Crystal, Symmetry, Case, Theory, Remark, Result
TaW4, "R-3m, no. 166", (11-20)-plane biaxial strain: +2%, r²SCAN, -, lowest optical phonon at the zone centre (negative if imaginary) 156.5 cm⁻¹
Ca2Mg3Au, R-3m, -, optPBE-vdW, -, calculated band gap 0.00 eV
Ge3Si7, R3m, -, MACE-MPA-0 (machine-learned potential), -, lowest optical phonon at the zone centre (negative if imaginary) 60.61 cm⁻¹
MnAl2, "P4/mmm, no. 123", -, PET-OMat-S (machine-learned potential), -, volume 16.0 Å³/atom
BaCaN4, "C2, no. 5", (001)-plane biaxial strain: -1%, GGA-PBEsol, without LO-TO splitting, top optical phonon 1601 cm-1
Al3NAs2, "I-4m2, no. 119", (001)-plane biaxial strain: +1.5%, HSE06, -, calculated smallest direct gap 1.214 eV
Pd3Nb2O8, "P-1, no. 2", using the Cu3Nb2O8 cell parameters, GGA-PBEsol, -, lowest optical phonon at the zone centre (negative if imaginary) 97.99 cm⁻¹
ZrTiVS6, "P3m1, no. 156", -, GGA-PBEsol, doubtful: it includes the strain energy of another functional's geometry, energy of formation -1.29 eV/atom
Cd2PbSiPAs3, "P1, no. 1", -, SevenNet-0 (machine-learned potential), -, energy of formation -0.04 eV/atom
CaAg2SiSTe3, "Cm, no. 8", -, PET-OMat-S (machine-learned potential), -, energy of formation -0.52 eV/atom
YMn2Ga2C, "P4/mmm, no. 123", -, HISS, -, bulk modulus 98 GPa
MgNiP, I4/mmm, -, PET-OMat-S (machine-learned potential), -, elastic constant C44 48.95 GPa; Poisson's ratio (Hill average) 0.291; longitudinal speed of sound in a polycrystal 6.299 km/s; transverse speed of sound in a polycrystal 3.417 km/s; elastic Debye temperature 468.4 K
Zr2SiP3, "P-4m2, no. 115", -, GGA-PBEsol, -, "resistivity times mean free path, ρλ (along c) 78.86 10⁻¹⁶ Ω m²"
LiCa2PSe, P4/mmm, -4.5% biaxial strain in the (001) plane, HSE06, -, calculated smallest direct gap 2.078 eV
Zn2Ga2Sn2Sb5As, C2, -, GGA-PBEsol, -, lowest optical phonon at the zone centre (negative if imaginary) 38.92 cm⁻¹
ScInS3, "P2_1/m, no. 11", +1.5% uniaxial strain parallel to [010], GLLB-SC, -, calculated smallest direct gap 3.372 eV